Computed values

In-doped ZnO (P63mc, 2.08% of Zn sites substituted, 8.8×10²⁰ cm⁻³), periodically repeated neutral dopants, lattice constants fixed at the undoped r2SCAN values, no SOC / TASK on r²SCAN geometries (remark: not checked against measurements) / number of free electrons per dopant atom: 1
bismuth-doped 4H-SiC (P6_3mc) containing 1.0×10²¹ cm⁻³ of substitutional Bi_C (2.08% of that sublattice), r2SCAN cell dimensions of the dopant-free crystal, periodic neutral dopants, h site 4-fold coordinated by Si, local point group 3m, spin-orbit effects excluded / HSE06 on r²SCAN geometries (remark: not checked against measurements; another form is close in energy, and other methods may prefer it; one dopant per cell can't show mixed charge states) / number of free electrons per dopant atom: 1
rhombohedral InGaZnO4 (R3m) with Si substituting for 11.1% of the In (1.4×10²¹ dopants per cm³), non-SOC calculation, crystal with distinct Ga and Zn layers, ordered array of charge-neutral dopants, undoped lattice constants from r2SCAN / LAK on r²SCAN geometries (remark: not checked against measurements) / number of free electrons per dopant atom: 1
P42/mnm phase of SnO2 containing 1.7×10²¹ antimony atoms per cm³ in place of 6.25% of its tin atoms, periodically repeated neutral dopants, lattice constants fixed at the undoped r2SCAN values, no SOC / r2SCAN (remark: not checked against measurements) / number of free electrons per dopant atom: 1
In2O3 (Ia-3) with H on 2.08% of the O sites (9.5×10²⁰ cm⁻³), periodic array of neutral dopants, at the undoped r2SCAN lattice, no spin-orbit coupling / HSE06 on r²SCAN geometries (remark: not checked against measurements) / number of free electrons per dopant atom: 1 / theoretical band gap Eg of the undoped host: 2.587 eV
3C-SiC (F-43m) at a substitutional P doping level of 7.6×10²⁰/cm³ (1.56% of Si sites), periodically repeated neutral dopants, lattice constants fixed at the undoped r2SCAN values, no SOC / LAK on r²SCAN geometries (remark: not checked against measurements) / number of free electrons per dopant atom: 1
P-substituted 3C-SiC (F-43m) at a doping level of 1.5×10²¹ atoms/cm³ (3.12% of Si lattice positions), periodically repeated neutral dopants, lattice constants fixed at the undoped r2SCAN values, no SOC / HSE06 on r²SCAN geometries (remark: not checked against measurements) / number of free electrons per dopant atom: 1 / theoretical band gap Eg of the undoped host: 2.223 eV
GaAs (F-43m) with Se replacing 3.12% of the As atoms (6.9×10²⁰ cm⁻³), periodically repeated neutral dopants, lattice constants fixed at the undoped r2SCAN values, no SOC / TASK on r²SCAN geometries (remark: not checked against measurements) / number of free electrons per dopant atom: 1
F-doped ZnO (P63mc, 6.25% of O sites substituted, 2.6×10²¹ cm⁻³), periodically repeated neutral dopants, lattice constants fixed at the undoped r2SCAN values, no SOC / HSE06 on r²SCAN geometries (remark: not checked against measurements) / number of free electrons per dopant atom: 1 / theoretical band gap Eg of the undoped host: 2.514 eV
SnO2:Nb (P42/mnm, 2.08% of Sn sites, [Nb] = 5.7×10²⁰ cm⁻³), periodically repeated neutral dopants, lattice constants fixed at the undoped r2SCAN values, no SOC / LAK on r²SCAN geometries (remark: not checked against measurements; one dopant per cell can't show mixed charge states; dopant states pin the Fermi level, so the carrier count is an estimate) / number of free electrons per dopant atom: 0.74
rhombohedral InGaZnO4 (R3m) with Si substituting for 11.1% of the Ga (1.4×10²¹ dopants per cm³), non-SOC calculation, crystal with distinct Ga and Zn layers, ordered array of charge-neutral dopants, undoped lattice constants from r2SCAN / HSE06 on r²SCAN geometries (remark: not checked against measurements) / number of free electrons per dopant atom: 1 / theoretical band gap Eg of the undoped host: 2.995 eV
As-substituted 3C-SiC (F-43m) at a doping level of 3.0×10²¹ atoms/cm³ (6.25% of Si lattice positions), periodically repeated neutral dopants, lattice constants fixed at the undoped r2SCAN values, no SOC / LAK on r²SCAN geometries (remark: not checked against measurements) / number of free electrons per dopant atom: 1
rhombohedral InGaZnO4 (R3m) with Ti substituting for 11.1% of the Ga (1.4×10²¹ dopants per cm³), non-SOC calculation, crystal with distinct Ga and Zn layers, ordered array of charge-neutral dopants, undoped lattice constants from r2SCAN / HSE06 on r²SCAN geometries (remark: not checked against measurements; one dopant per cell can't show mixed charge states) / number of free electrons per dopant atom: 1
SiGe (F-43m) with Bi replacing 3.12% of the Ge atoms (7.3×10²⁰ cm⁻³), periodically doped ordered alloy, neutral impurities, r2SCAN cell parameters from before doping, excluding SOC / r2SCAN (remark: not checked against measurements) / number of free electrons per dopant atom: 1
Ge (Fd-3m) with As on 0.781% of the Ge sites (3.4×10²⁰ cm⁻³), periodic array of neutral dopants, at the undoped r2SCAN lattice, no spin-orbit coupling, conduction band edge taken at L / HSE06 on r²SCAN geometries (remark: not checked against measurements) / number of free electrons per dopant atom: 1
ZnO (P63mc) with Ti on 2.78% of the Zn sites (1.2×10²¹ cm⁻³), periodic array of neutral dopants, at the undoped r2SCAN lattice, no spin-orbit coupling / LAK on r²SCAN geometries (remark: not checked against measurements; one dopant per cell can't show mixed charge states) / number of free electrons per dopant atom: 2
Ga-doped ZnO (P63mc, 6.25% of Zn sites substituted, 2.6×10²¹ cm⁻³), periodically repeated neutral dopants, lattice constants fixed at the undoped r2SCAN values, no SOC / TASK on r²SCAN geometries (remark: not checked against measurements) / number of free electrons per dopant atom: 1
Se-doped GaN (P63mc, 1.39% of N sites substituted, 6.1×10²⁰ cm⁻³), periodically repeated neutral dopants, lattice constants fixed at the undoped r2SCAN values, no SOC / LAK on r²SCAN geometries (remark: not checked against measurements) / number of free electrons per dopant atom: 1
Si3Ge (P-4m2) with Te on 2.08% of the Si sites (7.5×10²⁰ cm⁻³), ordered alloy, periodic array of neutral dopants, site beside 2 Si and 2 Ge, at the undoped r2SCAN lattice, site symmetry mm2, no spin-orbit coupling / r2SCAN (remark: not checked against measurements; another form is close in energy, and other methods may prefer it) / number of free electrons per dopant atom: 2
heavily doped Ge (Fd-3m) with Bi substituting for 0.781% of the host atoms (3.4×10²⁰ cm⁻³), periodic charge-neutral doping, pristine r2SCAN lattice constants, SOC not included, using the L-valley conduction band edge / LAK on r²SCAN geometries (remark: not checked against measurements) / number of free electrons per dopant atom: 1
2H-WS2 (P63/mmc) with Br on 1.56% of the S sites (5.7×10²⁰ cm⁻³), bulk layered crystal, periodic array of neutral dopants, at the undoped r2SCAN+rVV10 lattice, no spin-orbit coupling / r²SCAN on r²SCAN+rVV10 geometries (remark: not checked against measurements; one dopant per cell can't show mixed charge states) / number of free electrons per dopant atom: 1
rhombohedral InGaZnO4 (R3m) with Nb substituting for 25% of the Zn (3.1×10²¹ dopants per cm³), non-SOC calculation, crystal with distinct Ga and Zn layers, ordered array of charge-neutral dopants, undoped lattice constants from r2SCAN / LAK on r²SCAN geometries (remark: not checked against measurements; one dopant per cell can't show mixed charge states) / number of free electrons per dopant atom: 1
InP (F-43m) with Te replacing 3.12% of the P atoms (6.1×10²⁰ cm⁻³), periodic dopant array, charge state q = 0, cell fixed to the undoped r2SCAN+rVV10 lattice, no SOC / r2SCAN (remark: not checked against measurements) / number of free electrons per dopant atom: 1
SiGe (F-43m) with Sb replacing 0.926% of the Ge atoms (2.2×10²⁰ cm⁻³), periodically doped ordered alloy, neutral impurities, r2SCAN cell parameters from before doping, excluding SOC / LAK on r²SCAN geometries (remark: not checked against measurements) / number of free electrons per dopant atom: 1